Formula	Case	Method	Remark	Result
Ir_W in a-W36Si14N50	mean over sites	PBEsol on r²SCAN geometries	not checked against measurements; a learned potential made the glass; some hops don't start from their lowest state; only 2 sites gave a value; sites were chosen for an easy hop of the host's atom	binding energy to a neighboring W vacancy (positive = attractive) -0.14 eV
Mg_W in a-W2N	mean over sites	RPBE on r²SCAN geometries	not checked against measurements; a learned potential made the glass; only 2 sites gave a value; sites were chosen for an easy hop of the host's atom	binding energy to a neighboring W vacancy (positive = attractive) 0.14 eV; migration energy for exchange with a neighbouring W vacancy 0.65 eV; ΔQ relative to W self-diffusion (ΔE_m − E_b, vacancy mechanism, E_b > 0 for attraction) -1.63 eV